DFT results

PET-OMat-S (machine-learned potential) gives L21 AlRu2Ti a formation energy of -0.74 eV per atom.
rev-vdW-DF2 gives rhombohedral Ga3InP2Sb2 (R3m) (remark: doubtful: it includes the strain energy of another functional's geometry) a formation energy of -0.12 eV per atom.
r2SCAN+D4 gives tetragonal Ag2CaCu4 (I4/mmm) (remark: doubtful: it includes the strain energy of another functional's geometry) a formation energy of 0.04 eV per atom.
BEEF-vdW predicts that 2H-vanadium(IV) selenide has a formation energy of -0.68 eV per atom.
hybrid DFT (HSE06) predicts that orthorhombic CO2Ta2W (Amm2) (remark: doubtful: it includes the strain energy of another functional's geometry) has a formation energy of -0.87 eV per atom.
DFT (PBEsol) predicts that rhombohedral ordered In0.25Ga0.75N (R3m) has a formation energy of -0.38 eV per atom.
r2SCAN+D3(BJ)-ATM+SOC predicts that tetragonal AgGaHg2Te4 (I-42m) has a formation energy of -0.26 eV per atom.
DFT (r2SCAN) gives cubic AuNZr3 (Pm-3m) a formation energy of -1.08 eV per atom.